crystal	case	method	remark	result
the reaction CH2NC(CH3)NC* → CH3CNCH2* + CN* on Ni-terminated δ-Ni2Si(100) (axes b < a < c)	-	harmonic transition-state theory on r2SCAN+rVV10//rev-vdW-DF2	the same calculation in rev-vdW-DF2 missed its lab check on barriers	log10(kf/s⁻¹) at 200 °C 6.3; log10(kf/s⁻¹) at 300 °C 7.5; log10(kf/s⁻¹) at 400 °C 8.4; log10 of the reverse rate constant in s⁻¹ at 300 °C, per site at unit coverages 1.4
dissociation of SiClI2* into SiClI* and I* on Si-terminated hexagonal MoSi2(10-11)	-	harmonic transition-state theory on RPBE//rev-vdW-DF2	the surface itself rearranges	log10(kf/s⁻¹) at 200 °C 12.0; log10(kf/s⁻¹) at 300 °C 12.2; log10(kf/s⁻¹) at 400 °C 12.2; log10 of the reverse rate constant in s⁻¹ at 300 °C, per site at unit coverages 5.1
dissociation of adsorbed CH2CHCH into adsorbed CHCHCH and H on the Al/Co-terminated CoAl(110) surface	-	harmonic transition-state theory on optB88-vdW//rev-vdW-DF2	the same calculation in rev-vdW-DF2 missed its lab check on barriers	log10(kf/s⁻¹) at 200 °C 9.4; log10(kf/s⁻¹) at 300 °C 10.0; log10(kf/s⁻¹) at 400 °C 10.4; log10 of the reverse rate constant in s⁻¹ at 300 °C, per site at unit coverages 7.1
splitting of adsorbed H2 into 2 adsorbed hydrogen atoms on the iridium (111) surface carrying 2.9 CH2CHCH2 species per square nanometer	simulation cell of 1.03 nm² in the surface plane	harmonic transition-state theory on r2SCAN+rVV10//rev-vdW-DF2	the same calculation in rev-vdW-DF2 missed its lab check on clean surfaces' barriers; the saddle is mainly another motion than the bond's breaking	log10(kf/s⁻¹) at 200 °C 12.0; log10(kf/s⁻¹) at 300 °C 12.1; log10(kf/s⁻¹) at 400 °C 12.2; log10 of the reverse rate constant in s⁻¹ at 300 °C, per site at unit coverages 3.2; log₁₀ of the reaction probability per gas-surface collision at 300 °C, without blocking by the layer -0.6
the reaction AlHCl2* → AlHCl* + Cl* on Rh(111)	-	harmonic transition-state theory on r2SCAN+rVV10//rev-vdW-DF2	the same calculation in rev-vdW-DF2 missed its lab check on barriers; the slab's lower magnetic state isn't used	log10(kf/s⁻¹) at 200 °C 10.8; log10(kf/s⁻¹) at 300 °C 11.1; log10(kf/s⁻¹) at 400 °C 11.3; log10 of the reactive sticking probability at 300 °C 0.0
the reaction CH3C(CH2)CHC(CH3)CH2O* → CH3C(CH)CHC(CH3)CH2O* + H* on Ru(0001)	-	harmonic transition-state theory on RPBE//rev-vdW-DF2	-	log10(kf/s⁻¹) at 200 °C 10.9; log10(kf/s⁻¹) at 300 °C 11.3; log10(kf/s⁻¹) at 400 °C 11.7; log10 of the reverse rate constant in s⁻¹ at 300 °C, per site at unit coverages 5.7
formation of SiBr2* and an adsorbed bromine atom from SiBr3* on silicon-terminated C49-type TiSi2(021) (Miller indices for a < c < b)	-	harmonic transition-state theory on rev-vdW-DF2	this method missed its lab check on barriers; the saddle is mainly another motion than the bond's breaking	log10(kf/s⁻¹) at 200 °C 9.7; log10(kf/s⁻¹) at 300 °C 10.1; log10(kf/s⁻¹) at 400 °C 10.5; log10 of the reverse rate constant in s⁻¹ at 300 °C, per site at unit coverages 3.6
CH2CH* → CH2* + CH* on Cu(111)	-	harmonic transition-state theory on RPBE//rev-vdW-DF2	-	log10(kf/s⁻¹) at 200 °C -4.9; log10(kf/s⁻¹) at 300 °C -1.9; log10(kf/s⁻¹) at 400 °C 0.3; log10 of the reverse rate constant in s⁻¹ at 300 °C, per site at unit coverages 10.5
dissociation of adsorbed CH3NCH2 into adsorbed CH3NCH and H on the Al/Ir-terminated IrAl(110) surface	-	harmonic transition-state theory on r2SCAN+rVV10//rev-vdW-DF2	the same calculation in rev-vdW-DF2 missed its lab check on barriers; the saddle has no imaginary mode on a rigid slab	log10(kf/s⁻¹) at 200 °C 9.6; log10(kf/s⁻¹) at 300 °C 10.2; log10(kf/s⁻¹) at 400 °C 10.7; log10 of the reverse rate constant in s⁻¹ at 300 °C, per site at unit coverages 4.1; log10 of the reactive sticking probability at 300 °C 0.0
CH2OH* → CH2* + OH* on Pt(111)	-	harmonic transition-state theory on r2SCAN+rVV10//rev-vdW-DF2	the same calculation in rev-vdW-DF2 missed its lab check on barriers	log10(kf/s⁻¹) at 200 °C 0.1; log10(kf/s⁻¹) at 300 °C 2.4; log10(kf/s⁻¹) at 400 °C 4.1; log10 of the reverse rate constant in s⁻¹ at 300 °C, per site at unit coverages 6.4
surface reaction between N(CH3)2* and N2H4* giving HN(CH3)2* and NH2NH* on molybdenum (111)	-	harmonic transition-state theory on optB88-vdW//rev-vdW-DF2	the same calculation in rev-vdW-DF2 missed its lab check on barriers	common logarithm of the rate constant of the forward reaction in s⁻¹ per site, at 200 °C and unit coverages 10.4; common logarithm of the rate constant of the forward reaction in s⁻¹ per site, at 300 °C and unit coverages 10.8; common logarithm of the rate constant of the forward reaction in s⁻¹ per site, at 400 °C and unit coverages 11.2; log10 of the reverse rate constant in s⁻¹ at 300 °C, per site at unit coverages 5.8
reaction Mo(NH2)(Cp)* → Mo(Cp)* + NH2* on Mo/N-terminated β-Mo2N(001)	-	harmonic transition-state theory on r2SCAN+rVV10//rev-vdW-DF2	the same calculation in rev-vdW-DF2 missed its lab check on barriers	log10(kf/s⁻¹) at 200 °C 2.5; log10(kf/s⁻¹) at 300 °C 4.4; log10(kf/s⁻¹) at 400 °C 5.7; log10 of the reverse rate constant in s⁻¹ at 300 °C, per site at unit coverages 7.9